First-principles data

compound & space group & system & theory & remark & formation enthalpy [eV/atom] & expt. \\
\hline
trigonal ZrHfGeO$_6$ & #156 & - & r2SCAN & - & -2.87 & - \\
monoclinic C$_{12}$H$_8$N$_4$O$_2$ & #12 & - & SevenNet-l3i5+D3(BJ) (machine-learned potential) & - & -0.06 & - \\
hexagonal Bi$_2$CuZr$_6$ & #189 & - & HSE06 & - & -0.38 & - \\
hexagonal NbS$_2$ & #186 & - & RPA@r2SCAN & - & -1.19 & NbS2 (phase not stated): formation enthalpy = -356 kJ/mol (298.15 K) \\
rhombohedral Al$_2$In$_3$As$_2$Sb$_3$ & #160 & - & LDA & doubtful: it includes the strain energy of another functional's geometry & -0.16 & - \\
monoclinic Zn$_8$PbHgSe$_6$Te$_4$ & #5 & - & SOGGA & - & -0.40 & - \\
tetragonal GaIr$_2$U$_2$ & #127 & - & PET-OMat-S (machine-learned potential) & - & -0.52 & - \\
orthorhombic ZnCu$_2$GeSe$_4$ & #40 & - & PET-MAD-S 1.6 (machine-learned potential) & - & -0.44 & - \\
tetragonal Al$_5$NiMn$_4$ & #123 & - & r2SCAN & doubtful: it includes the strain energy of another functional's geometry & -0.38 & - \\
monoclinic Ni$_7$PdSi$_8$ & #8 & - & rSCAN & doubtful: it includes the strain energy of another functional's geometry & -0.45 & - \\
HfMoSe3Te & P3m1 & - & vdW-DF2 & - & -0.73 & - \\
Ce2Cu2O2TeS & Imma & - & SOGGA & - & -1.83 & - \\
monoclinic Au$_4$Pd$_2$Ti & #12 & - & PET-MAD-S 1.6 (machine-learned potential) & - & -0.35 & - \\
rhombohedral FeRuMg$_2$O$_6$ & #146 & R3 ordered phase, 54% dissimilar pairs & r2SCAN & - & -2.01 & - \\
trigonal MoNbSnS$_6$ & #156 & - & LDA & doubtful: it includes the strain energy of another functional's geometry & -0.77 & - \\
tetragonal Al$_4$Cu$_3$Ru & #123 & - & MACE-MPA-0 (machine-learned potential) & - & -0.35 & - \\
orthorhombic Pb$_6$Pt$_2$SrBa & #38 & - & PBEsol & - & -0.42 & - \\
MnCo5Zn6 & Cmmm & - & PET-OMat-S (machine-learned potential) & - & 0.01 & - \\
hexagonal HfSi & #194 & - & HSE06 & doubtful: it includes the strain energy of another functional's geometry & -0.19 & HfSi (Pnma): formation enthalpy = -142 kJ/mol (298 K) \\
rhombohedral Cu$_4$AgNi$_2$Ru & #166 & - & PBEsol & - & 0.24 & - \\
hexagonal NbCl$_5$ & #194 & - & r2SCAN & doubtful: it includes the strain energy of another functional's geometry & -1.50 & NbCl5 (monoclinic, C2/m): formation enthalpy = -797.5 kJ/mol (298 K) \\
Hg2Zn5Te7 & I-4m2 & - & SCAN+rVV10 & doubtful: it includes the strain energy of another functional's geometry & -0.35 & - \\
As3 Mn1 Pt4 Y2 & P$\bar{4}$m2 & - & LDA & doubtful: it includes the strain energy of another functional's geometry & -0.73 & - \\
Ta2Sn3S3Se7 & P3m1 & - & MS-B86bl & doubtful: it includes the strain energy of another functional's geometry & -0.43 & - \\
MgHg2Te3 & Imm2 & - & PET-MAD-S 1.6 (machine-learned potential) & - & -0.50 & - \\
tetragonal AlCo$_3$Ti$_2$ & #123 & - & MACE-MPA-0 (machine-learned potential) & - & -0.48 & - \\
orthorhombic Ga$_5$In$_3$P$_5$As$_3$ & #25 & - & HSE06 & doubtful: it includes the strain energy of another functional's geometry & -0.41 & - \\
rhombohedral Ba$_4$N$_2$HCl & #166 & - & PET-OMAD-S (machine-learned potential) & - & -0.98 & - \\
TaNb2Ni2Al7 & Cm & - & WC & doubtful: it includes the strain energy of another functional's geometry & -0.28 & - \\
tetragonal Al$_3$PtFe$_2$ & #123 & - & PBEsol & - & -0.60 & - \\
HgBe3S3Te & P3m1 & - & PBEsol & - & -0.54 & - \\
trigonal H$_2$Ca$_2$O$_3$ & #164 & - & RPA@r2SCAN & doubtful: it includes the strain energy of another functional's geometry & -2.34 & - \\